First-principles data

When Al6Cd4O12S [I-43m] is calculated with r2SCAN meta-GGA, the magnetic moment is 0.0 Bohr magnetons per atom. When HgLuSI [Pmmn] is calculated with HSE06 hybrid DFT, the calculated energy band gap is 1.8 eV. We ran DFT (PBEsol) on SnBa [Cmcm] and found that its electron–phonon coupling constant times mean square phonon energy is 18 meV², its logarithmically averaged phonon energy ħω_log is 8.1 meV and its thermodynamic critical field Hc at 0 K is 0 mT. We ran r2SCAN meta-GGA on NbIn2S2 [R3m] and found that its formation energy from the elements is -0.8 eV atom⁻¹.